Calculated properties

Crystal	Space group	Functional	Calculated direct gap E$_g$^dir [eV]
cubic Pb$_3$BiF$_9$	#221	DFT-r2SCAN	4.89